{"compound": "RuPC", "space_group": "#25", "method": "MACE-MPA-0 (machine-learned potential)", "softest optical mode frequency at q = 0 (negative if unstable) [1/cm]": -120.1}
{"compound": "MgCa2Zn2O5", "space_group": "R3m", "method": "MACE-MPA-0 (machine-learned potential)", "softest optical mode frequency at q = 0 (negative if unstable) [1/cm]": 32.48}